Mg2CuGe in F-43m | r²SCAN | unit-cell edge length a 6.473 angstrom | density ρ 4.527 g/cm³ | ⟨dNN⟩ 2.803 angstrom